compound  theory  result
CH3NC(CH3)NCH adsorbed on Co/Si-terminated CoSi(100)  rev-vdW-DF2  shortest C–Co bond length between adsorbate and surface 1.83 angstrom; shortest N–Si bond length between adsorbate and surface 1.84 angstrom; shortest N–Co bond length between adsorbate and surface 1.98 angstrom; largest C-N bond length inside the adsorbate 1.46 angstrom; intramolecular C–C bond length of the adsorbed species 1.50 angstrom
CH3C(N)NH adsorbed on Co(0001)  rev-vdW-DF2  shortest C–Co bond length between adsorbate and surface 2.13 angstrom; shortest N–Co bond length between adsorbate and surface 1.88 angstrom; C–H bond length in the adsorbate 1.10 angstrom; intramolecular C–C bond length of the adsorbed species 1.50 angstrom; largest C-N bond length inside the adsorbate 1.37 angstrom; N–H bond length in the adsorbate 1.03 angstrom
CH3N(C)CH2CHNC adsorbed on Al/Co-terminated CoAl(110)  rev-vdW-DF2  shortest C–Co bond length between adsorbate and surface 1.86 angstrom; shortest C–Al bond length between adsorbate and surface 2.21 angstrom; largest C-N bond length inside the adsorbate 1.48 angstrom; intramolecular C–C bond length of the adsorbed species 1.51 angstrom